Calculated properties

Within PBE0-D3(BJ), the gas-phase reaction HfI(NMe2)3 → Hf(NMe2)3 + I is found to have a length of the Hf-I bond to the dissociating ligand before dissociation of 2.771 Å, a total WMBO to the leaving ligand of 0.85, a relaxed stretching force constant of the bond being broken of 132 N/m, a net Bader charge on the leaving group in the reactant of -0.67 e and an electronic dissociation energy with fragments kept at their geometries in the reactant of 444 kJ/mol.